First-principles data

With PBEsol on HSE06 geometries, we obtain for the P_O defect in periclase (magnesium oxide) (charge +1, spin 1, about D3d symmetry, nucleus: Mg with 5 O at 1.93 to 2.15 Å and 1 P at 2.35 Å, 2.35 Å from the atom with the most spin, mean of 6 alike) (remark: the isotropic part lacks core polarization) an isotropic hyperfine constant a(²⁵Mg) of -1.79 MHz and a ²⁵Mg axial hyperfine parameter b (A∥ = a + 2b) of -0.67 MHz.